With r2SCAN+rVV10, we obtain for GeSc2S4 (R3m) a hole mass (harmonic mean over directions) of 1.154 m_e. With TASK, we obtain for Cd2Zn3Te5 (R3m) a hole mass (harmonic mean over directions) of 0.361 m_e. With GGA-PBEsol, we obtain for Cs2ZnTiTe4 (I-42m) (remark: doubtful) a hole mass (harmonic mean over directions) of 1.578 m_e. With optB86b-vdW, we obtain for Al5PBi2Sb2 (Imm2) a hole mass (harmonic mean over directions) of 0.114 m_e. With GLLB-SC, we obtain for BaPbC4N4S4 (C2) (remark: doubtful) a hole mass (harmonic mean over directions) of 1.311 m_e. Calculations on Mg2SnSiN4 (I-42m) with r²SCAN yield a hole mass (harmonic mean over directions) of 1.385 m_e. With vdW-DF2, we obtain for BaSrPtO3 (C2/m) a hole mass (harmonic mean over directions) of 2.021 m_e. With r²SCAN, we obtain for Pb2SnF8 (C2/m) (remark: doubtful) a hole mass (harmonic mean over directions) of 1.977 m_e. Calculations on Cs3ClBr2 (P-3m1) with TM (remark: doubtful) yield a hole mass (harmonic mean over directions) of 2.060 m_e. With GGA-PBEsol, we obtain for Cd2Zn6S5Se3 (P3m1) a hole mass (harmonic mean over directions) of 0.377 m_e, a shear modulus (Hill average) of 25.52 GPa, a Young's modulus (Hill average) of 67.98 GPa, an elastic constant C11 of 102.6 GPa and an elastic constant C12 of 50.57 GPa. Calculations on CsNaCdSnS4 (I-4) with LDA yield a hole mass (harmonic mean over directions) of 0.855 m_e. Calculations on Be2Zn3S3Se2 (R3m) with r2SCAN+D3(BJ) yield a hole mass (harmonic mean over directions) of 0.487 m_e. Calculations on MgCdZnO3 (P3m1) with LDA (VWN) yield a hole mass (harmonic mean over directions) of 0.540 m_e. Calculations on CaSr3S4 (P4/mmm) with GGA-PBEsol yield a hole mass (harmonic mean over directions) of 0.503 m_e, a shear modulus (Hill average) of 35.68 GPa, a Young's modulus (Hill average) of 88.00 GPa, an elastic constant C11 of 99.67 GPa and an elastic constant C12 of 45.43 GPa. Calculations on Ti2Sn3S10 (P-3m1) with optB88-vdW yield a hole mass (harmonic mean over directions) of 1.129 m_e. With GGA-PBEsol, we obtain for KBrF2 (P63/mmc) a hole mass (harmonic mean over directions) of 2.150 m_e, an elastic constant C11 of 24.36 GPa, an elastic constant C12 of 12.43 GPa, an elastic constant C13 of 15.86 GPa and an elastic constant C33 of 33.57 GPa. Calculations on Li2Ta2SeS3 (P3m1) with AM05 yield a hole mass (harmonic mean over directions) of 0.641 m_e. Calculations on MgZn3STe3 (Pmm2) with MS0 (remark: doubtful) yield a hole mass (harmonic mean over directions) of 0.377 m_e. Calculations on CsNbOBrCl3 (P1) with r2SCAN-L (remark: doubtful) yield a hole mass (harmonic mean over directions) of 2.807 m_e. Calculations on Na2Al2S3Se (C2) with GGA-PBEsol (remark: doubtful) yield a hole mass (harmonic mean over directions) of 0.701 m_e. With GGA-PBEsol, we obtain for KLiO (P4/nmm) (remark: doubtful) a hole mass (harmonic mean over directions) of 1.981 m_e. Calculations on Cu2HgSiSTe2Se (Cm) with r²SCAN yield a hole mass (harmonic mean over directions) of 0.271 m_e, a highest zone-centre vibration of the computed cell of 470.3 cm⁻¹ and an energy of mixing from Cu2HgSiSSe3 and Cu2HgSiSTe3 in the Cm structure of 13.16 meV/atom. Calculations on LiZrRhPb (F-43m) with BEEF-vdW (remark: doubtful) yield a hole mass (harmonic mean over directions) of 0.974 m_e. Calculations on Li5BiF8 (C2/m) with SOGGA11 (remark: doubtful) yield a hole mass (harmonic mean over directions) of 3.384 m_e. Calculations on Li2CdSnS3Se (Cm) with optB86b-vdW (remark: doubtful) yield a hole mass (harmonic mean over directions) of 0.582 m_e. With mBJ, we obtain for NaTlS (P3m1) a hole mass (harmonic mean over directions) of 1.048 m_e. Calculations on YSbO3 (R3m) with mBJ (remark: doubtful) yield a hole mass (harmonic mean over directions) of 2.664 m_e. With HSE06+D3(BJ), we obtain for In2Si4O11 (P-1) (remark: doubtful) a hole mass (harmonic mean over directions) of 5.999 m_e. With mBJ, we obtain for TiSi2C3 (I-4m2) a hole mass (harmonic mean over directions) of 0.782 m_e. Calculations on Ca2PbI6 (C2/m) with LDA yield a hole mass (harmonic mean over directions) of 0.867 m_e. With TASK, we obtain for Sc3Ga2Al2N7 (R-3m) a hole mass (harmonic mean over directions) of 0.595 m_e. With r2SCAN+D4, we obtain for Mg3HgZn2S2Se4 (P1) (remark: doubtful) a hole mass (harmonic mean over directions) of 0.447 m_e.